With r2SCAN ΔSCF on r2SCAN+rVV10 geometries, we obtain for a C atom (bonded to 3 F and C) of intact adsorbed CF3COOH on fluorinated (1̄11) surface of monoclinic HfO₂ with 18.3 F atoms per nm² (surface coverage 0.76 nm⁻²) (remark: its lab check passed, but had no case like this; the surface is metastable, as it has a lower form; a bond of the surface opens) a core-level C 1s binding energy (from the vacuum level of the adsorbate-free surface, calibrated to one measured line) of 299.05 eV.

With DD-r2SCAN + one-dimensional multiphonon theory with HSE06 coupling, we obtain for Ru in an interstitial position in 4H-SiC (total spin moment of 1 μB in the +1 charge state and 0 μB in the 0 charge state, with a metastable structure in the 0 charge state) (remark: one charge is never the lowest (negative U); a lower electronic state was found; near or past the s-wave limit, so it only shows fast capture; such values missed their lab check badly, and real capture can be far faster) a direct multiphonon capture cross-section at 300 K (electron capture at charge +1) of 4.1e-14 cm².

Calculations on the formation of Mo(PF₃)₄* and NH* from Mo(NH)(PF₃)₄* on the Mo/N-terminated (001) facet of β-phase Mo₂N with harmonic transition-state theory on rev-vdW-DF2 (remark: this method missed its lab check on barriers; further bonds break past the saddle) yield a log10 of the backward rate constant in s⁻¹ (300 °C, per site at unit coverages) of 5.6.

With rev-vdW-DF2, we obtain for the band of the symmetric N-C stretch of CH3 bonded to N (mixed with the rock of CH3 bonded to N; Si-N stretch of N bonded to two C and Si; the higher in wavenumber of 2 such; one mode per cell) at the reacting site after the step O-H* + SiMe2(NMe2)2 → O-SiMe(NMe2)2* + CH4 on SiO₂(101) (α-cristobalite, 4.9 single silanols/nm²) (cell area 1.6 nm²) (remark: such values missed their lab check in r2SCAN+rVV10; the product may have lower forms) a harmonic wavenumber of 998 cm-1.

With PBE0-D3(BJ)/SMD//B3LYP-D4, we obtain for Si(CH₃)(NH₂)₂–NHSiH₃ + H2O (aqueous Si–N cleavage assisted by NH₃, SiCN cluster model) (with 3 extra explicit water molecules and 1 M etchant, via an associative route other than the lowest route identified) (remark: this method missed its lab check; ωB97M-V's Si-N barriers are far below those from measured etch rates) a Gibbs energy barrier at 25 °C (largest rise from the reactants or any minimum reached first) of 78.6 kJ/mol.

Calculations on an O atom (bonded to 3 Ga; 2.35 Å from the defect) at an O vacancy (charge 0; the missing O was bonded to 2 Ga; nearest metals Ga at 1.6 Å, Ga at 1.7 Å, Ga at 2.6 Å, In at 3.3 Å and In at 3.5 Å) in amorphous indium-gallium oxide (1:2 In:Ga) with HSE06 on r2SCAN geometries (remark: such values missed their lab check; a learned potential made the glass) yield a quadrupole coupling C_Q of ¹⁷O of 4.35 MHz.

With r2SCAN, we obtain for an O atom (bonded to 2 Ga and 2 Zn; 3.79 Å from the defect) at an O vacancy holding one H (charge -1; as H on metal; the missing O was bonded to 1 In, 1 Ga and 2 Zn; nearest metals Zn at 1.6 Å, Zn at 1.8 Å, Ga at 2.2 Å, In at 2.3 Å and Zn at 2.6 Å) in amorphous In-Ga-Zn oxide (In:Ga:Zn = 1:3:6) (remark: such values missed their lab check; a learned potential made the glass; it may ionize in a larger cell; metals trap two of the electrons, and in HSE06 such forms are almost never as stable as charge +1) a quadrupole coupling C_Q of ¹⁷O of 4.31 MHz and a field-gradient asymmetry η of 0.47.

With HSE06 on r2SCAN geometries, we obtain for a Ga atom (bonded to 4 O; 3.88 Å from the defect) at an O vacancy holding one H (charge +1; as H on metal; the missing O was bonded to 1 In and 2 Ga; nearest metals Ga at 1.8 Å, In at 2.3 Å, Ga at 3.0 Å, Ga at 3.6 Å and Ga at 3.7 Å) in amorphous indium-gallium oxide (1:5 In:Ga) (remark: such values missed their lab check; a learned potential made the glass; includes a lasting rearrangement of the glass; the sign means little, as η is near 1) a quadrupole coupling C_Q of ⁷¹Ga of 18.1 MHz.

Calculations on a complex of a substitutional B impurity at the In site and H in an interstitial position in ZB InP (defect charge 0, electron spin 1/2, point symmetry close to C_3v) with r2SCAN on HSE06 geometries (remark: this charge is never the stable one) yield a net spin on all the B atoms of 0.14 electrons, a net spin on all the H atoms of 0.12 electrons, a net spin on all the In atoms of 0.07 electrons and a net spin on all the P atoms of 0.67 electrons.

With r2SCAN, we obtain for BP (F-43m) with Si on 1.56% of the B sites (6.7×10²⁰ cm⁻³) (periodic array of neutral dopants, at the undoped r2SCAN lattice, no spin-orbit coupling) (remark: the same calculation in HSE06 missed its lab check) an optical effective mass (undoped host with as many electrons in rigid bands) of 0.376 m_e and a unscreened plasma energy (undoped host with as many electrons in rigid bands) of 1.57 eV.

Calculations on oxygen vacancy with incorporated nitrogen near the interface between amorphous HfO₂ and the amorphous Al₂O₃ beneath it (a-Al₂O₃ side of interface 1, d = 0.1 Å) with r2SCAN (remark: one site in one model; a nearby site is lower; a lower state of another sort isn't counted; not checked against measurements) yield a binding energy (positive if bound) relative to a free N atom (charge +1 before and after) of 5.26 eV.

Calculations on an In atom (bonded to 6 O; 3.82 Å from the defect) at interstitial H (charge -1; as H on metal; nearest metals In at 1.8 Å, Zn at 1.9 Å, In at 2.8 Å, Zn at 2.9 Å and In at 2.9 Å) in amorphous indium-zinc oxide (5:1 In:Zn) with LAK on r2SCAN geometries (remark: such values missed their lab check, which had only other elements; a learned potential made the glass; usually not the lowest form at this charge; the sign means little, as η is near 1) yield a quadrupole coupling C_Q of ¹¹⁵In of 157 MHz.

With r2SCAN, we obtain for amorphous indium gallium zinc oxide (In:Ga:Zn = 4:1:1 in atomic ratio) with interstitial oxygen (charge -1, with O bonded to In at 2.13 Å, In at 2.15 Å) (remark: a learned potential made the glass) a Bader charge of that O of -0.77 e.

Calculations on the recoil ejection of Al from the surface of initially bare Al(111), then modified (added H: 29.0 per nm²) (kick along the outward normal to the Al atom, which has 6 Al-H and 1 Al-Al bonds to the surface and lies 1.93 Å below the highest atom, 0.83 nm² cell at 0 K, one trajectory after a recoil of 6.317 eV, the departing fragment being the kicked atoms with any ligands that hung on them, less any that have broken away) with r2SCAN molecular dynamics yield a greatest force pulling the departing fragment back of 3.29 eV/Å and a rise of the departing fragment at the greatest force of 0.53 Å.

Calculations on a free-standing (100) film of 6 cation layers cut from β (C2/m) Ga2O3 (indexed on a 12.2 × 3.0 × 5.8 Å cell, 2×1 cell, bare, doped with 1 Sn for Ga and 1 N for O per 35 Å² cell, dopants in the second cation layer) with one-shot HSE06 on r2SCAN+rVV10 orbitals and geometries (remark: not checked against measurements) yield a solution energy (taking up rutile SnO2 and NH3 and giving off β-Ga2O3 and H2O) of 1.526 eV per Sn.

With r2SCAN, we obtain for In on Hf's site near the interface of amorphous HfO2 on amorphous In3GaZn2O8 (0.7 Å into the amorphous HfO2 from interface 2, at a site bonded to 8 O) (remark: one site in one model; the glass itself may hold the carrier; includes a wider rearrangement of the stack; involves a charge at which the stack's own anions bond to each other; the same calculation in HSE06 missed its lab check) a transition level above valence band of amorphous In3GaZn2O8 (+1/-1) of 0.14 eV.

With r2SCAN+rVV10, we obtain for a freestanding (0001)-oriented film of wurtzite AlN (P63mc, 7 cation layers thick) (2×2 periodicity with 3 × (OH⁻ on the positive-polarization face + H⁺ on the negative-polarization face), La_Al doping of 1 per 33 Å² cell in the middle layers) (remark: not checked against measurements; sensitive to the arrangement of H; the k-mesh can miss a band edge) an ionisation energy (polarization's positive face) of 4.97 eV, an ionisation energy (polarization's negative face) of 3.33 eV, an electron affinity (polarization's positive face) of 2.44 eV, an electron affinity (polarization's negative face) of 0.80 eV and a calculated band gap (counting any surface states) of 2.53 eV.

With HSE06 on r2SCAN+rVV10 geometries, we obtain for zinc blende BeO with Zn on 4.17% of the cation sites (stress-free, one quasi-random Be46Zn2O48 cell) (remark: this method missed its lab check) a calculated band gap (counting any defect levels) of 8.47 eV.

Calculations on a complex of a substitutional Cd impurity at the Ga site and a substitutional Mg impurity at the Ga site in wurtzite GaN (P6₃mc) (charge -1, spin 1/2, about Cs symmetry, nucleus: N with 2 Ga at 1.91 Å, 1 Mg at 2.05 Å and 1 Cd at 2.25 Å, with the most spin) with r2SCAN on HSE06 geometries (remark: in a test radical the isotropic part was over 25% off the all-electron value) yield an isotropic ¹⁴N hyperfine coupling a of 34.6 MHz and an axial ¹⁴N hyperfine coupling b (A∥ = a + 2b) of 26.5 MHz.

With DD-r2SCAN + one-dimensional multiphonon theory with HSE06 coupling, we obtain for a complex of a substitutional N impurity at the O site and a Zn antisite on the Ga site in InGaZnO₄ (P2/m) (ordered-cation cell, O site, neighbours 2 Ga + 2 Zn, d_avg = 1.99 Å, M = 2 μB (q = +2), M = 1 μB (q = +1), metastable at q = +2) (remark: one charge is never the lowest (negative U); from an extrapolated curve; other routes probably dominate; such values missed their lab check badly, and real capture can be far faster) a direct multiphonon capture cross-section at 300 K (hole capture at charge +1) of 5.3e-20 cm².

Calculations on *Ru(CO)₄ → *Ru(CO)₃ + *CO on Ru(0001) (CO precoverage 7.9 nm⁻²) (surface cell area 1.02 nm²) with harmonic transition-state theory on RPBE//rev-vdW-DF2 (remark: only an estimate, as no saddle converged; may be too fast, as any rise to the separated fragments isn't counted) yield a log10 of the reaction probability per collision from the gas (300 °C, if the layer doesn't block it) of -6.7.

With harmonic transition-state theory on r2SCAN+rVV10//rev-vdW-DF2, we obtain for the reaction Ti(N(CH3)2)2(HCl)N* → Ti(N(CH3)2)2N* + HCl* on N/Ti-terminated TiN(100) (remark: the same calculation in rev-vdW-DF2 missed its lab check on barriers; only an estimate, as no saddle converged; a reactant or product has no intact minimum) a log10 of the forward rate constant in s⁻¹ (200 °C) of 5.1, a log10 of the forward rate constant in s⁻¹ (300 °C) of 6.2 and a log10 of the forward rate constant in s⁻¹ (400 °C) of 7.0.

With PBEsol, we obtain for a 6-atom Zn cluster on graphene (unreacted with the surface) (remark: the same calculation in r2SCAN+rVV10 missed its lab check; a larger cell may hold a lower, longer shape) an energy of the heaped or upright form less the flat-lying form of -0.34 eV.

Calculations on initially bare Rh(111), after adsorbing 5.4 N per nm² (0.75 nm² cell) with r2SCAN+rVV10 (remark: from a provisional projection; r2SCAN+rVV10's magnetism here may be an artefact) yield a mean N-Rh ICOHP (added N bonded to 3 Rh, in an hcp hollow) of -5.02 eV and a mean N-Rh bond order ICOBI (added N bonded to 3 Rh, in an hcp hollow) of 0.77.